Simulation summary

We ran DFT (PBEsol) on the band of the bend of CH bonded to two C and two Mo (mixed with the C-C stretch of CH bonded to two C and Mo; C-C stretch of CH bonded to two C and two Mo; the 2nd highest in wavenumber of 7 such; one mode per cell) at the reacting site after the step RuCp2 → Ru(C5H5)* + C5H5* on uncovered (110) face of molybdenum (supercell cross-section 1.1 nm²) (remark: such values missed their lab check in r2SCAN+rVV10; the product may have lower forms) and found that its harmonic wavenumber is 1250 cm^-1. We ran r²SCAN+rVV10 on a loss peak (mostly the bend of OH bonded to Si) in the infrared difference spectrum (after less before, reacting groups only, field normal to the surface, 20 cm-1 line width) of the step O-H* + O-Ru(EtCp)* → (O)2Ru* + EtCpH (earlier: Ru(EtCp)(dmpd) binds at O-H and loses dmpd as Hdmpd; dmpd = 2,4-dimethylpentadienyl) on amorphous SiO2 with 4.1 OH per nm² (1.5 nm² cell) (remark: such values missed their lab check in r2SCAN+rVV10; one small patch, and a learned potential made the glass; the product may have lower forms) and found that its harmonic wavenumber is 1171 cm^-1.